Compound & Space group & Method & B0 [GPa] \\
\hline
Sc6As5Se & C2/m & DFT (r2SCAN) & 92 \\
monoclinic MgGa₂SnN₄ & #7 & r2SCAN+rVV10 & 166 \\